Co8Zn(211) surface [I4/mmm]; r2SCAN meta-GGA; work function Φ: 4.52 eV
orthorhombic BeSiN2; HSE06 hybrid DFT; computed direct band gap: 6.67 eV